Simulation summary

Within r2SCAN, cristobalite-type phosphorus oxynitride in I212121, #24 is found to have an electronic permittivity by r2SCAN of 3.04.